DFT results

Al3/H-Si(111), with one H on every top Si atom, lowest form found, unreacted with the surface by GGA-PBEsol (remark: the same calculation in r2SCAN+rVV10 missed its lab check; the intact adatom is only metastable; rests on an intact structure that is metastable against reacting with the surface; the flat form may be barely stable, or a saddle; the flat form isn't level) → binding energy per atom against isolated adatoms (positive if bound) 0.52 eV, energy to detach one atom as an isolated adatom 0.84 eV
Mg cluster of 6 atoms on β-Si$_{3}$N$_{4}$(10$\bar{1}$0) carrying 4.5 NH$_{2}$/nm² and 4.5 NH/nm², lowest form found, unreacted with the surface by rev-vdW-DF2 (remark: the same calculation in r2SCAN+rVV10 missed its lab check) → binding energy per atom against isolated adatoms (positive if bound) 0.37 eV, energy to detach one atom as an isolated adatom 0.40 eV, energy per atom relative to the bulk metal 0.73 eV, binding energy per atom against free atoms (positive if bound) 0.64 eV, energy to split into adsorbed clusters of 4 and 2 atoms 0.59 eV, energy to split into adsorbed clusters of 3 and 3 atoms 0.67 eV